{"compound": "bare RuAl(110)", "system": "O atom (bonded to C, and to Ru of the surface; one of 3 alike) of intact adsorbed tricarbonyl(1,3-cyclohexadiene)ruthenium, coverage 1.00 per nm²", "method": "r2SCAN on r2SCAN+rVV10 geometries", "net Bader charge of the oxygen atom in the ground state [e]": -1.14, "q_Bader(O) with the core hole (hole charge included) [e]": -0.76, "adsorbate Bader electron gain in the core-hole state (overstates charge transfer)": 0.89, "range (max − min) of O 1s shifts over like atoms in the initial-state approximation [eV]": 0.07}
{"compound": "an isolated pair of neutral Cu and Ga atoms", "system": "lowest electronic state found, head-on collision, by centre-of-mass energy", "method": "scalar-relativistic ωB97M-V", "remark": "not checked against measurements", "minimum approach distance at an energy of 1 eV [Å]": 1.743, "minimum approach distance at an energy of 3 eV [Å]": 1.642, "minimum approach distance at an energy of 10 eV [Å]": 1.456, "minimum approach distance at an energy of 30 eV [Å]": 1.239, "minimum approach distance at an energy of 100 eV [Å]": 0.997, "minimum approach distance at an energy of 300 eV [Å]": 0.779}
{"compound": "substitutional Ru on the W site in freestanding 2H-WSe₂ monolayer", "method": "r2SCAN+rVV10", "remark": "not checked against measurements", "formation energy of the neutral defect relative to bulk hcp Ru and bulk bcc W [eV]": 2.01}
{"compound": "amorphous indium-zinc oxide (1:1 In:Zn)", "system": "Zn atom (bonded to 5 O at 1.98 to 2.32 Å), pristine, quenched model 1", "method": "r2SCAN meta-GGA", "remark": "such values missed their lab check; a learned potential made the glass", "⁶⁷Zn quadrupolar coupling constant C_Q [MHz]": 34.4, "asymmetry η_Q of the quadrupole coupling tensor": 0.47}
{"compound": "Cu₂O(100) model of the Cu native oxide, with 5.6 bridging OH sites per nm²", "system": "reaction Mo(cht)(CO)3 → Mo(cht)(CO)2* + CO (Mo(cht)(CO)3 = tricarbonyl(cycloheptatriene)molybdenum), lateral cell area: 1.43 nm²", "method": "r2SCAN+rVV10", "Bader charge on the reacting O atom in the transition state [e]": -1.19, "Bader charge on the reacting Mo atom in the transition state [e]": 1.43, "Bader charge on the reacting C atom in the transition state [e]": 0.94}
{"compound": "a-Si₃N₄ with 4.3 NH₂/nm² and 4.3 NH/nm²", "system": "reaction Ru(tmm)(CO)3 → Ru(tmm)(CO)2* + CO (Ru(tmm)(CO)3 = tricarbonyl(trimethylenemethane)ruthenium) at a full inhibitor layer of butylamine (bound by BuNH2 → C4H11N*; 1.7 per nm²), cell footprint 1.16 nm², gas pressure set to 10 Pa", "method": "transition-state theory on r2SCAN+rVV10", "remark": "not checked against measurements; an unconfirmed saddle; its edge-sharing tetrahedra may be unusually reactive; one patch of a glass that a learned potential made; the reference layer relaxed to a lower form; the slab has a lower form; with estimated vibrations", "log10(A / s⁻¹) for the reaction from the adsorbed state at 250 °C": 13.5, "log10[k(250 °C)/s⁻¹] for the adsorbed precursor state reacting": -4.4}
{"compound": "bare, unpassivated NiSi(010) (space group No. 62, Pnma setting, b shortest)", "system": "O atom (in OH; bonded to H, and to Si of the surface; accepting an H bond from O) of reacted H2O2 (split into 2 × OH (on Si)), surface coverage 0.89 nm⁻²", "method": "r2SCAN ΔSCF on r2SCAN+rVV10 geometries", "remark": "not checked against measurements; the thin slab distorts; the surface is metastable, as it has a lower form; other products may be lower", "O 1s BE shift from O bonded to H and O in H₂O₂ vapor, with the adsorbate-free surface's WF added [eV]": -4.12, "initial-state part of the O 1s shift (relative to O bonded to H and O in gaseous H2O2, after adding the adsorbate-free surface's work function) [eV]": -0.66, "final-state (screening) part of the O 1s shift (relative to O bonded to H and O in gaseous H2O2, after adding the adsorbate-free surface's work function) [eV]": -3.46}
{"compound": "amorphous SiO2 with 2.1 OSiMe3 and 2.1 OH per nm²", "system": "recoil ejection of CH3 from the surface, center-of-mass impulse on CH₃ along the outward normal, with its C atom 0.92 Å below the highest atom and 1 C-Si bond to the substrate, cell area 1.45 nm², T = 0 K", "method": "r2SCAN molecular dynamics", "remark": "not checked against measurements; a learned potential made the glass", "residual outward E_trans of escaped CH₃ (est., E_recoil = 4.962 eV) [eV]": 0.05, "residual outward E_trans of escaped CH₃ (est., E_recoil = 6.305 eV) [eV]": 1.67}
{"compound": "Ru(CH2CHCHCH2)(PhEt) adsorbed on Ru(10-11)", "system": "PhEt: ethylbenzene", "method": "rev-vdW-DF2", "remark": "this method missed its lab check on binding energies", "ΔG of adsorption at 200 °C and a pressure of 10 Pa, harmonic adsorbate model [eV]": -3.74, "ΔG of adsorption at 300 °C and a pressure of 10 Pa, harmonic adsorbate model [eV]": -3.44, "ΔG of adsorption at 400 °C and a pressure of 10 Pa, harmonic adsorbate model [eV]": -3.15}
{"compound": "amorphous In-Ga-Zn oxide (In:Ga:Zn = 3:2:1)", "system": "In atom (bonded to 5 O; to 6 O without the defect; 3.15 Å from the defect) at an O vacancy holding two H (charge +2; as one H on metal and a hydroxyl; the missing O was bonded to 2 In, 1 Ga and 1 Zn; nearest metals Ga at 1.9 Å, Zn at 2.4 Å, In at 2.7 Å, In at 3.0 Å and In at 3.7 Å)", "method": "HSE06 on r2SCAN geometries", "remark": "such values missed their lab check, which had only other elements; a learned potential made the glass", "C_Q (e²qQ/h) of ¹¹⁵In [MHz]": 239}
{"compound": "first transition state for Si–O bond cleavage in Si(OH)₃-OSiF₃ (SiO₂ cluster model) by H₃PO₄ in water", "system": "3 further explicit waters, etchant at 1 mol/L, associative path; at this point: Si-O forms", "method": "ωB97M-V/SMD//B3LYP-D4", "WBI of the Si–O bond to the leaving group": 0.58, "charge of the central Si in Knizia's intrinsic atomic orbital scheme [e]": 1.91, "IAO charge on the leaving O [e]": -1.03, "Si-O Wiberg bond order (forming bond)": 0.21}
{"compound": "Si0.5Ge0.5(100)-(2×1), with one H on each dimer atom", "system": "etch step (*Ge)2(*SiH)GeH + Cl2(g) → (*Ge)2GeHCl + *SiHCl (Cl2 breaking the Ge-Si dimer bond), 1.22 nm² cell", "method": "RPBE//r2SCAN+rVV10", "remark": "not checked against measurements; one random arrangement of the alloy", "reactant adsorption energy before reaction (negative means binding) [eV]": 0.10, "E(product) − E(separated reactants) [eV]": -2.41}